Crystal & Symmetry & Case & Method & Remark & Result \\
\hline
MgMn2(PO4)2 & P-1 & at 300 kelvin & r²SCAN+U & - & 3rd-order/2nd-order force ratio in percent for thermal displacements with classical statistics 13; 4ph percentage of the scattering rate of heat-carrying modes 8; 100 × κC/(κP + κC) 8 \\
SrAg2F8 & I422 & - & DFT (r2SCAN) & - & Ag-projected ⟨ωph⟩ 198 cm-1; Sr-projected ⟨ωph⟩ 135 cm-1; F-projected ⟨ωph⟩ 286 cm-1 \\
Na2UTe2O10 & C2/m & - & DFT (r2SCAN) & - & maximum phonon wavenumber 910 cm-1; highest LO phonon frequency at Γ 896 cm-1; DOS-weighted average phonon frequency ωav 356 cm-1; ΘD from the first moment of the phonon DOS 683 K; width of the widest forbidden frequency range between phonon bands 9 cm-1; energy of zero-point lattice vibrations 66.2 meV atom⁻¹ \\
HfZr2Pd4As4 & Pm & holes & r²SCAN+SOC & The undoped crystal's own electrons and holes change the coefficient by 10 μV/K or more up to 10²⁰ per cm³ at 300 K, up to 10²¹ at 600 K and up to 10²¹ at 900 K, and the second set's often at heavier doping and lower temperature too. Those values, of which some even have their sign reversed, hang on the overlap, and on giving electrons and holes the same relaxation time. r2SCAN can close a real gap. HSE06 gives these bands no gap & Seebeck coefficient (1e+18 cm⁻³ doping, 600 K) 2 μV K⁻¹; Seebeck coefficient (1e+19 cm⁻³ doping, 600 K) 3 μV K⁻¹; Seebeck coefficient (1e+20 cm⁻³ doping, 600 K) 9 μV K⁻¹; Seebeck coefficient (1e+21 cm⁻³ doping, 600 K) 42 μV K⁻¹ \\
Pd2In3 & P-3m1 & Pd 3d5/2 core level & hybrid DFT (HSE06) & - & core-level binding energy referenced to the Fermi level 334.43 eV \\
ScAu2 & I4/mmm & - & PBEsol+SOC & - & energy below which phonons contribute half of the electrical resistivity at 77 K 9.5 meV \\
Sm3Si6N11 & P4bm & - & DFT (r2SCAN) & - & wavenumber of the most intense infrared band 866 cm-1; absolute infrared intensity of the most intense band 3062 km/mol; infrared intensity sum 25820 km/mol; highest polar longitudinal optical phonon frequency 1201 cm-1 \\
ZnNiGaO4 & C2/c & at 300 K & r²SCAN+U & - & median heat-carrier MFP 160 nm; thermal-conductivity-weighted median phonon group velocity 3.9 km/s; median phonon scattering time for heat-carrying modes 38 ps \\
KSrNb2O6F & Immm & electrons in the conduction band & r²SCAN+SOC & - & Seebeck coefficient (1e+18 cm⁻³ doping, 900 K) -636 μV K⁻¹; Seebeck coefficient (1e+19 cm⁻³ doping, 900 K) -437 μV K⁻¹; Seebeck coefficient (1e+20 cm⁻³ doping, 900 K) -240 μV K⁻¹; Seebeck coefficient (1e+21 cm⁻³ doping, 900 K) -63 μV K⁻¹ \\
cubic antiperovskite Na3OCl & - & p-type conduction & r²SCAN+SOC & The holes are so heavy that they may hop rather than move in bands, which the calculation assumes & max. power factor/τ (T = 300 K) 24 ×10¹⁰ W/(m K² s); max. power factor/τ (T = 600 K) 34 ×10¹⁰ W/(m K² s); max. power factor/τ (T = 900 K) 34 ×10¹⁰ W/(m K² s) \\
In2SiF6 & Fmmm & - & r²SCAN+rVV10 and r²SCAN & - & dimensionless Fröhlich coupling strength for electrons 5.52; hole–LO-phonon Fröhlich coupling αh 5.63; mean longitudinal optical phonon energy 31 meV \\
Cd3TeS2 & Fdd2 & - & r²SCAN and r²SCAN+rVV10 & - & electronic dielectric constant 6.28; ε0 − ε∞ 3.56; index of refraction (n) 2.51; n_max − n_min 0.012; below-bandgap Fresnel reflectance 0.185; αel 25.5 Å³ per formula unit \\
BiSbO3 & Pnnm & - & r²SCAN+rVV10 & without LO-TO splitting & highest-frequency Γ mode without LO–TO splitting 825 cm-1 \\
Sr3ZnO4 & Cmmm & - & DFT (r2SCAN) & has imaginary modes & electronic dielectric constant 3.97; index of refraction (n) 1.99; n_max − n_min 0.042; below-bandgap Fresnel reflectance 0.110; αel 14.8 Å³ per formula unit; highest polar longitudinal optical phonon frequency 512 cm-1 \\
CuInO(PO4) & Pnma & - & DFT (r2SCAN) & - & formation energy -1.87 eV per atom \\
RbHoO2 & R-3m & - & DFT (r2SCAN) & - & formation energy -3.00 eV per atom \\
CTAS & P321 & - & DFT (r2SCAN) & signs depend on the cell's orientation & electronic term of the EO tensor element r11 0.35 pm/V; electronic term of the EO tensor element r41 0.00 pm/V \\
Sr7W4O19 & C2/m & electrons in the conduction band & HSE06+SOC & - & max. power factor/τ (T = 300 K) 14 ×10¹⁰ W/(m K² s); max. power factor/τ (T = 600 K) 24 ×10¹⁰ W/(m K² s); max. power factor/τ (T = 900 K) 27 ×10¹⁰ W/(m K² s) \\
Mg2Al2S5 & P-3m1 & electrons & r²SCAN+SOC & - & Seebeck coefficient (1e+18 cm⁻³ doping, 600 K) -652 μV K⁻¹; Seebeck coefficient (1e+19 cm⁻³ doping, 600 K) -454 μV K⁻¹; Seebeck coefficient (1e+20 cm⁻³ doping, 600 K) -261 μV K⁻¹; Seebeck coefficient (1e+21 cm⁻³ doping, 600 K) -91 μV K⁻¹ \\
ScSe2 & C2/m & p-type conduction & r²SCAN+SOC & The undoped crystal's own electrons and holes change the coefficient by 10 μV/K or more up to 10¹⁸ per cm³ at 900 K, and the second set's often at heavier doping and lower temperature too. Those values hang on the gap, and on giving electrons and holes the same relaxation time. r2SCAN usually makes a gap too narrow. HSE06 gives these bands a gap of 1.90 eV & Seebeck coefficient (1e+18 cm⁻³ doping, 300 K) 610 μV K⁻¹; Seebeck coefficient (1e+19 cm⁻³ doping, 300 K) 412 μV K⁻¹; Seebeck coefficient (1e+20 cm⁻³ doping, 300 K) 220 μV K⁻¹; Seebeck coefficient (1e+21 cm⁻³ doping, 300 K) 84 μV K⁻¹ \\
CsGdS2 & R-3m & - & r²SCAN+rVV10 & - & formation energy -2.14 eV per atom \\
Rb2Hg2PdCl8 & C2/m & - & r²SCAN+rVV10 & - & rms displacement of Rb along the a axis at 298 K 0.144 angstrom; rms vibrational amplitude of Rb in the b direction at 298 K 0.170 angstrom; root mean square atomic displacement (Rb, ∥ c, 298 K) 0.162 angstrom; rms displacement of Hg along the a axis at 298 K 0.136 angstrom; rms vibrational amplitude of Hg in the b direction at 298 K 0.213 angstrom; root mean square atomic displacement (Hg, ∥ c, 298 K) 0.163 angstrom \\
W2MoS6 & P-6m2 & - & r²SCAN+rVV10 & without LO-TO splitting & highest-frequency Γ mode without LO–TO splitting 473 cm-1 \\
Fe2Ge3O8 & C2/m & - & r²SCAN+U & without LO-TO splitting & highest-frequency Γ mode without LO–TO splitting 760 cm-1 \\